First-principles data

crystal; space group; system; method; cell volume per atom [Å³ per atom]
orthorhombic PtRuO₄; Cmmm, orthorhombic; at 6 gigapascals; SevenNet-0 (machine-learned potential); 10.8
monoclinic PbAl₂HgBr₄; C2/m, monoclinic; -; BEEF-vdW; 35.9
InGa3As4; Pm; -; DFT (LDA); 23.5
monoclinic Nb₃TaP₄O₄; Cm, monoclinic; -; DFT-PBEsol; 18.4
trigonal SnTiSSe₃; P3m1, trigonal; at 1.5 gigapascals; r2SCAN+rVV10; 22.6
monoclinic SiSSe; C2/m, monoclinic; -; PET-OMat-S+D3(BJ) (machine-learned potential); 25.5
tetragonal HgBeS₂; P4̄m2, tetragonal; uniaxial strain ∥ [001]: -1.5%; DFT-r2SCAN; 19.5
tetragonal Al₃Cu₃NbMo; P4mm, tetragonal; -; r2SCAN+rVV10+SOC; 14.1